Calculated properties

[PBEsol on rescaled r2SCAN geometries] ruthenium metal in No. 194, substitutional-interstitial Ta-O pair (Ta on the Ru site), 96-site supercell, pair separation 2.76 Å, 3 common host neighbors, O coordinated by 4 Ru (remark: not checked against measurements; may not be converged with the k-mesh): pair binding energy (positive when binding is favorable) = 0.001 eV
[HSE06-D3(BJ) on r2SCAN+rVV10 geometries] one S atom on free-standing graphene with a trivacancy (remark: barely checked against measurements): E_ads at the preferred site (vs. isolated atom, > 0 if bound) = 6.21 eV, energy relative to an adatom on the pristine sheet, at its deepest site = -5.68 eV
[rev-vdW-DF2 on r2SCAN+rVV10 geometries] one O atom on defective freestanding ML 1H-MoS2 (single S vacancy in the top plane) (remark: barely checked against measurements): E_ads at the preferred site (vs. isolated atom, > 0 if bound) = 7.29 eV, E_ads(½ O2) at the deepest site = -4.22 eV, energy relative to an adatom on the pristine sheet, at its deepest site = -3.66 eV
[r²SCAN] metallic rhodium in No. 225, substitutional-interstitial Mn-O pair (Mn on the Rh site), 4.19 Å pair in a 108-site cell, 1 host atom common to both first shells, O–Rh coordination number 4 (remark: not checked against measurements): pair binding energy (positive when binding is favorable) = 0.056 eV
[RPBE on rescaled r2SCAN geometries] Mo in Im-3m, F-F pair (F off-centre on a vacant Mo site), 108-site supercell, 2.20 Å apart, on lattice sites 2.73 Å apart, sharing no host neighbours, each F beside 3 Mo (remark: the same calculation in r2SCAN missed its lab check on indium's pairs in Cu and Ag; may include binding to the vacancy beside F; the interaction reaches far, so further shells and periodic images may matter): pair binding energy (positive when binding is favorable) = 1.434 eV
[PBEsol on rescaled r2SCAN geometries] copper in No. 225, substitutional-interstitial Mn-B pair (Mn on the Cu site), 4.07 Å pair in a 108-site cell, 1 host atom common to both first shells, B–Cu coordination number 6 (remark: not checked against measurements; the lone B has another site of nearly the same energy): pair binding energy (positive when binding is favorable) = 0.001 eV
[rev-vdW-DF2 on r2SCAN+rVV10 geometries] one Re atom on free-standing monolayer 1H-WS2 with two neighbouring S vacancies in the upper face (remark: the same calculation in r2SCAN+rVV10 missed its lab check): E_bind at the most favourable binding site, free-atom reference, positive when bound = 4.80 eV, transition-state energy for penetration relative to the free atom = -1.40 eV, energy at the most stable site relative to an adatom on the pristine sheet = -3.45 eV, energy at the through-sheet saddle point with respect to an adatom on the defect-free sheet = -0.05 eV
[RPBE-D3(0) on r2SCAN+rVV10 geometries] one F atom on free-standing monolayer h-BN with a 21.8° tilt boundary of pentagons and heptagons, with B-B bonds, the relaxed defect's two sides differ, and one is called the upper (remark: barely checked against measurements): E_ads at the preferred site (vs. isolated atom, > 0 if bound) = 3.23 eV, E_ads(½ F2) at the deepest site = -2.25 eV, energy relative to an adatom on the pristine sheet, at its deepest site = -1.43 eV
[HSE06-D3(BJ) on r2SCAN+rVV10 geometries] one H atom on defective freestanding ML 1H-WSe2 (single Se vacancy in the top plane) (remark: barely checked against measurements): E_ads at the preferred site (vs. isolated atom, > 0 if bound) = 2.69 eV, E_ads(½ H2) at the deepest site = -0.43 eV
[RPBE on rescaled r2SCAN geometries] cobalt in No. 225, N_i–N_i defect pair, supercell of 108 sites, d(N–N) = 2.61 Å, 2 host neighbors in common, CN(N–Co) = 6 each (remark: not checked against measurements): pair binding energy (positive when binding is favorable) = -0.194 eV
[r2SCAN+rVV10] one N atom on an unsupported h-BN monolayer with a 21.8° misorientation tilt boundary of five- and seven-membered rings bearing B–B bonds, relaxed defect not equivalent on both faces, the upper face chosen by convention (remark: barely checked against measurements): E_ads at the preferred site (vs. isolated atom, > 0 if bound) = 4.52 eV, E_ads(½ N2) at the deepest site = 0.25 eV, energy relative to an adatom on the pristine sheet, at its deepest site = -4.34 eV
[HSE06+rVV10 on r2SCAN+rVV10 geometries] single Ta atom on freestanding 1T-SnS2 monolayer with one S vacancy in the top S layer (remark: the same calculation in r2SCAN+rVV10 missed its lab check; may not be converged; at its deepest site the atom has taken the place of one Sn, which it pushed off): E_bind at the most favourable binding site, free-atom reference, positive when bound = 8.79 eV, energy at the most stable site relative to an adatom on the pristine sheet = -1.80 eV
[r2SCAN+rVV10] one Pb atom on free-standing monolayer 1H-MoS2 with Re in place of one Mo (remark: this method missed its lab check): E_bind at the most favourable binding site, free-atom reference, positive when bound = 1.14 eV, transition-state energy for penetration relative to the free atom = 5.17 eV, E_f at the lowest-energy site (μ_Pb = bulk Pb) = 1.97 eV, energy of the penetration transition state referenced to bulk Pb = 8.27 eV, energy at the most stable site relative to an adatom on the pristine sheet = -0.02 eV, energy at the through-sheet saddle point with respect to an adatom on the defect-free sheet = 6.28 eV
[RPBE on rescaled r2SCAN geometries] nickel monosilicide in No. 62, pair of substitutional As on the Si site and off-centre substitutional O on the Ni site, MnP prototype, 96 atoms in the defect-free supercell (remark: not checked against measurements; may include binding to the vacancy beside O): binding energy of the lowest-energy configuration found (positive = attractive) = 0.482 eV
[r2SCAN+rVV10] one Br atom on free-standing graphene with a divacancy whose 4 rim atoms are replaced by N (remark: barely checked against measurements): E_ads at the preferred site (vs. isolated atom, > 0 if bound) = 0.70 eV, E_ads(½ Br2) at the deepest site = 0.45 eV, energy relative to an adatom on the pristine sheet, at its deepest site = 0.04 eV
[r²SCAN] nickel monoaluminide in No. 221, pair of substitutional Ti on the Al site and off-centre substitutional O on the Ni site, CsCl-type structure, 108-site supercell, pair separation 4.50 Å, lattice-site separation 4.75 Å, no shared host neighbors, O coordinated by 4 Al and 1 Ni (remark: not checked against measurements; may include binding to the vacancy beside O): pair binding energy (positive when binding is favorable) = 0.058 eV
[HSE06-D3(BJ) on r2SCAN+rVV10 geometries] one H atom on free-standing monolayer h-BN with a six-atom hole (one ring) whose 6 rim atoms each carry one H (remark: barely checked against measurements): E_ads at the preferred site (vs. isolated atom, > 0 if bound) = 0.29 eV, E_ads(½ H2) at the deepest site = 1.97 eV, energy relative to an adatom on the pristine sheet, at its deepest site = -0.26 eV
[r2SCAN+rVV10] one Si atom on free-standing monolayer H-phase WSe2 with the closest cross-face pair of Se vacancies (remark: barely checked against measurements): E_ads at the preferred site (vs. isolated atom, > 0 if bound) = 4.21 eV, energy relative to an adatom on the pristine sheet, at its deepest site = -3.00 eV
[PBEsol on rescaled r2SCAN geometries] ruthenium aluminide in No. 221, substitutional-interstitial Ti-C pair (Ti on the Al site), CsCl structure type, 108-site supercell model, r = 3.39 Å, 2 common host neighbors, C next to 2 Al and 4 Ru (remark: not checked against measurements): pair binding energy (positive when binding is favorable) = -0.010 eV
[rev-vdW-DF2 on r2SCAN+rVV10 geometries] one Sr atom on substrate-free monolayer 1H-MoSe2 with an isolated O_Se point defect in the top Se sublayer (remark: the same calculation in r2SCAN+rVV10 missed its lab check): E_bind at the most favourable binding site, free-atom reference, positive when bound = 1.95 eV, transition-state energy for penetration relative to the free atom = 3.20 eV, energy at the most stable site relative to an adatom on the pristine sheet = -0.95 eV, energy at the through-sheet saddle point with respect to an adatom on the defect-free sheet = 4.20 eV
[RPBE-D3(0) on r2SCAN+rVV10 geometries] one Se atom on free-standing graphene with a trivacancy (remark: barely checked against measurements): E_ads at the preferred site (vs. isolated atom, > 0 if bound) = 4.56 eV
[RPBE on rescaled r2SCAN geometries] iridium in No. 225, substitutional-interstitial Mn-C pair (Mn on the Ir site), 108-site supercell, pair separation 2.05 Å, 4 common host neighbors, C coordinated by 5 Ir (remark: not checked against measurements; the functionals find different magnetic states): pair binding energy (positive when binding is favorable) = 0.301 eV
[r2SCAN+rVV10] one Cl atom on free-standing monolayer h-BN with a six-atom hole (one ring) (remark: barely checked against measurements): E_ads at the preferred site (vs. isolated atom, > 0 if bound) = 3.88 eV, E_ads(½ Cl2) at the deepest site = -2.60 eV, energy relative to an adatom on the pristine sheet, at its deepest site = -3.25 eV
[RPBE on rescaled r2SCAN geometries] Al in Fm-3m, O-S pair (interstitial O and S off-centre on a vacant Al site), 108-site supercell, 4.99 Å apart, sharing no host neighbours, O beside 4 Al, S beside 5 Al (remark: not checked against measurements; may include binding to the vacancy beside S; may not be converged with the k-mesh): pair binding energy (positive when binding is favorable) = 0.056 eV